First-principles data

## SrCa2Pd2Pt7 (R-3m), neutral Pt vacancy, site 18h at 0.17 0.83 0.25, Pt-rich
DFT (r2SCAN) results
remark: ends as Pd on Pt's site beside a vacancy of Pd
defect formation energy: 1.28 eV

## FeNiAl12 (No. 38)
DFT (r2SCAN) results
spin polarization at the Fermi level: 2 %